Simulation summary

orthorhombic Al₂AsSb in #31 (at a pressure of 6 GPa) was studied in HSE06, where its calculated band gap equals 1.35 eV. tetragonal ZnHg₂Te₃ in #119 was studied in PET-MAD-S 1.6 (machine-learned potential), where its bulk modulus equals 42 GPa. orthorhombic BeCdSSe in #26 was studied in r2SCAN, where its static dielectric constant equals 9.1. Within DD-r²SCANH+SOC, tetragonal Cs₄TlBr₅ in #79 is found to have a calculated band gap of 6.07 eV.